| Compound | System | Theory | Mean length of its Si-Ge bonds to the surface before the kick [angstrom] | d_Si–Cl (intragroup, before kick) [angstrom] | Total QTAIM charge of the group prior to recoil [e] |
|---|---|---|---|---|---|
| Cl-terminated Si0.5Ge0.5(100)-(2×1) (one Cl per dimer atom) | recoil ejection of SiCl from the surface, kick 25° from the outward normal at a random open azimuth to the group SiCl as a whole, which has 3 Si-Ge bonds to the surface and whose Si lies 2.03 Å below the highest atom, 1.22 nm² cell at 0 K | r2SCAN | 2.41 | 2.04 | 0.29 |